Simulation summary

the thermal ALD process for MoSi2 with MoCl4 as the first precursor and SiH3CH3 as the second reactant on Si-terminated tetragonal MoSi2(112) (doses: 10 Pa for 2 s then 100 Pa for 10 s, with 5 s purges) was studied in a mean-field microkinetic model on r2SCAN+rVV10//rev-vdW-DF2 (worse than guessing on published processes) (remark: this model missed its lab check; some by-products' volatility is assumed; saturation is unsure, as dense layers rebuild the surface; no growth of MoSi2, with solid C favoured; that may be false, as this functional puts deposition too far uphill), where its net Mo gain per ALD cycle at a substrate temperature of 200 °C equals 0.00 atoms/nm² and its net Si gain per ALD cycle at a substrate temperature of 200 °C equals 0.00 atoms/nm².

thermal ALD of Mo on Mo(110) from MoO2F2, then CH3CH(CH3)OH (doses: 10 Pa for 2 s then 100 Pa for 10 s, with 5 s purges) was studied in a mean-field microkinetic model on rev-vdW-DF2 (worse than guessing on published processes) (remark: this model missed its lab check; saturation is unsure, as dense layers rebuild the surface; no growth of Mo; that may be false, as this functional puts deposition too far uphill), where its net Mo gain per ALD cycle at a substrate temperature of 100 °C equals 0.00 atoms/nm² and its net Mo gain per ALD cycle at a substrate temperature of 200 °C equals 0.00 atoms/nm².